Computed values

cubic Si in Fd-3m, hafnium interstitial at the 90° Shockley partial, Burgers vector 1/6⟨112⟩, line along ⟨110⟩, glide plane (111), core structure: glide set, with the single-period reconstruction, one defect per 15.4 Å of line / r2SCAN meta-GGA / nearest-neighbour distance of Hf in the bulk, charge state +1 2.51 Å / q_Löwdin(Hf), bulk, defect charge +1 0.06 e / Hirshfeld magnetic moment of Hf in the bulk in charge state +1 0.80 μB
cubic Nb in Im-3m, substitutional Hf on the Nb site at the 1/2⟨111⟩ edge dislocation, slip vector 1/2⟨111⟩ on (110), line sense along ⟨112⟩, one defect per 8.0 Å of dislocation length / DFT (PBEsol) / distance between Hf and its closest neighboring atom in the bulk 2.89 Å / q_Löwdin(Hf), bulk -0.03 e